{"compound": "Ru(CO)₄ on CO-precovered Ru(0001) (7.9 CO/nm²)", "system": "1.02 nm² cell", "method": "RPBE//rev-vdW-DF2", "remark": "the same calculation in rev-vdW-DF2 missed its lab check on clean surfaces; a ligand is bound by another atom than usual; an adsorbed state may be short-lived; it may split as it lands", "change in adsorption energy relative to the clean surface (positive = weaker binding) [eV]": 1.79}
{"compound": "adsorbed MoO₂I₂ on Mo(321) with preadsorbed Si at 5.4 atoms/nm²", "system": "1.11 nm² cell", "method": "optB88-vdW//rev-vdW-DF2", "remark": "the same calculation in rev-vdW-DF2 missed its lab check on clean surfaces; it may split as it lands; the clean surface was searched harder than the layer", "change in adsorption energy relative to the clean surface (positive = weaker binding) [eV]": 2.47}
{"compound": "N2O adsorbed on Ir(111) precovered with 2.5 Me-amd per nm²", "system": "1.61 nm² cell, Me-amd: N,N'-dimethylacetamidinate", "method": "rev-vdW-DF2", "remark": "this method missed its lab check on clean surfaces; the clean surface's cell may differ in width", "change in adsorption energy relative to the clean surface (positive = weaker binding) [eV]": -0.50}